Calculated properties

Compound; Symmetry; System; Method; Remark; Result
Mg2 O3 Zn1; P-3m1, trigonal; -; RPA on RPBE's orbitals, for r2SCAN's lowest face; -; γ_RPA 0.97 J m-2
Cu2 Ti1; Cmcm, orthorhombic; (100) surface plane; DFT-r2SCAN; -; vacuum work function 4.8 eV
Mo1 N2 Zr1; Pnma, orthorhombic; (012) surface plane; DFT-r2SCAN; -; vacuum work function 3.8 eV
rock-salt ScSe; Fm-3m; -; DFT-r2SCAN; -; "shear modulus μ 45 GPa; elastic modulus (E) 116 GPa"
C1 Ta1 V2; Cmcm, orthorhombic; compare: mixture; RPBE; -; "GGA-RPBE atomic volume 12.14 Å³/atom; E_form (GGA-RPBE) -0.337 eV atom⁻¹"
Ag1 Ho1 Se2; P212121, orthorhombic; neutral V_{Ag} defect; r2SCAN+rVV10; 4f moments left out; net moment change per monovacancy (ΔM_vac) 0.00 Bohr magnetons
Au4 Sc1; I4/m, tetragonal; (110) surface plane; DFT-r2SCAN; -; surface energy 1.3 J m-2
Ga6 Sn1 Te10; C2, monoclinic; -; a learned potential, on slabs that it relaxed and DFT didn't; -; "area-weighted surface energy of the Wulff shape (MLIP-relaxed slabs, no DFT relaxation) 0.39 J m-2; fractional contribution of the dominant facet family to the Wulff surface area, using MLFF-relaxed rather than DFT-relaxed slabs 42 %; Wulff shape flatness (MLIP-relaxed slabs, no DFT relaxation) 1.345; Wulff shape elongation (MLIP-relaxed slabs, no DFT relaxation) 1.22; equilibrium morphology sphericity (slabs optimised by ML potential, not by DFT) 0.90"
Eu1 In1 Y1; P63/mmc, hexagonal; (11-23) surface plane; DFT-r2SCAN; -; vacuum work function 3.0 eV
orthorhombic perovskite CaHfO3; -; (001) surface plane; DFT-r2SCAN; -; ionization energy 6.1 eV
Ca1 Pd2 Si1; Pnma, orthorhombic; (110) surface plane; DFT-r2SCAN; -; surface energy 1.2 J m-2
Ca3Sn2O7; Cmc21; -; DD-r2SCANH with spin-orbit coupling; -; calculated band-gap energy 5.8 eV
La4 Si2 Sn5; P2/m, monoclinic; (20-1) surface plane; DFT-r2SCAN; -; surface energy 0.7 J m-2
O6 Sn1 Sr4; R-3c, rhombohedral; -; DFT-HSE06; -; calculated min. direct gap 4.72 eV
murdochite-type Ni6MnO8; Fm-3m, cubic; (311) surface plane; DFT-PBEsol; may be polar; surface energy 1.2 J m-2
VMnCo4Si2; R-3m; -; DFT-r2SCAN; -; atomic volume 11 Å³/atom
Ba3Lu2O7; I4/mmm; -; DFT-r2SCAN; the magnetic order is undecided; total magnetic moment per atom 0.2 μB per atom
As2 Ge1; Pbam, orthorhombic; -; the study of doping limits (r2SCAN+rVV10, against HSE06's band edges); -; "n-type Fermi-level limit below EC -0.07 eV; p-type Fermi level limit above Ev -0.18 eV"
Au1 La1 O3; Pbcm, orthorhombic; -; DFT-PBEsol; -; bulk modulus 114 GPa
Li1 O2 Sc1; I41/amd, tetragonal; -; DFT-r2SCAN; -; calculated band-gap energy 4.5 eV
Cd7 Hg8 O16 Sb1; C2/m, monoclinic; -; DFT-HSE06; -; total magnetic moment per atom 0.0 μB per atom
Mo2 O8 Zr1; C2/m, monoclinic; W_{Zr} defect; the study of a defect in HSE06 (with r2SCAN+rVV10's lattice and size correction); -; "EC − ED (HSE06) 0.96 eV; acceptor transition level of the defect above the valence band maximum (HSE06) 3.90 eV; ionisation energy of the defect's deepest level with respect to the nearer band edge (HSE06) 1.33 eV"
ordered In0.5GaAl0.5O3; C2/c, monoclinic; Co_{i} defect; r2SCAN, against HSE06's band edges; -; "donor ionization energy ΔED from the conduction band edge 0.07 eV; min(ET − EV, EC − ET) for the deepest defect level 1.14 eV"
Bi2 O5 Si1; Cmc21, orthorhombic; -; r2SCAN+rVV10; -; atomic volume 14 Å³/atom